## NaCd2ScSe3S (Cm)
DFT-r2SCAN results
m$_e$*: 0.32 m_e

## GaAl$_4$P$_5$ (gallium aluminum phosphide) (I$\bar{4}$m2)
TASK results
remark: doubtful
m$_e$*: 0.33 m_e

## Na$_2$GaAlO$_4$ (sodium gallium aluminum oxide) (I$\bar{4}$)
DFT-PBEsol results
m$_e$*: 0.38 m_e

## Na$_2$SnCd$_2$Te$_4$ (sodium tin cadmium telluride) (C2/m)
DFT (LDA) results
m$_e$*: 0.24 m_e